First-principles data

At the r²SCAN on r²SCAN+rVV10 geometries level, an isolated slab with 8 metal-atom layers built from bulk ferroelectric Pca21 Hf0.5Zr0.5O2 in the (011) orientation (polar c axis, alternating Hf/Zr planes, 3 × (O → NH) per 37 Å² surface cell on each side) (remark: not checked against measurements; it may have no barrier to the lower form; sensitive to the arrangement of H; only metastable) shows an E_vac at the face with positive polarisation charge referenced to E_vac at the face with negative polarisation charge of -0.76 eV.
According to LDA on r²SCAN+rVV10 geometries, an isolated slab with 8 metal-atom layers built from bulk ferroelectric Pca21 HfO2 in the (101) orientation (uncapped clean surfaces, c-axis polar) (remark: not checked against measurements; it may have no barrier to the lower form; only metastable) has an E_vac at the face with positive polarisation charge referenced to E_vac at the face with negative polarisation charge of -2.40 eV.
At the r²SCAN+rVV10 level, a free-standing (011) film of 8 cation layers cut from polar orthorhombic (Pca21) ZrO2 (polar axis c, with 1 × (3 O replaced by 2 N) on each face per 38 Å² cell) (remark: not checked against measurements; it may have no barrier to the lower form; only metastable) shows an E_vac at the face with positive polarisation charge referenced to E_vac at the face with negative polarisation charge of -0.95 eV.